Compound	Symmetry	System	observed	Theory	Computed energy band gap [eV]
YGaO3	No. 167	-	-	HSE06@PBE	5.3
CdIn2S4	No. 40	-	CdIn2S4 (Fd-3m): band gap 2.28 eV (300 K, indirect, absorption)	TPSS	1.3
Ti2TaAlC2	P63/mmc	-	-	PBE	0.0
GaP	-	-	band gap 2.26 eV (approximate)	MS2	1.9
WMoIrPt	No. 25	uniaxial [001] strain of +1%	-	revPBE	0.0
La2LuScO6	Pm	-	-	HSE03	4.7
Hf4RuN5	I4/mmm	-	-	PBEsol	0.0
ordered Ga0.5Al0.5N	No. 156	P3m1 ordered phase, 25% dissimilar pairs	-	PBE	2.8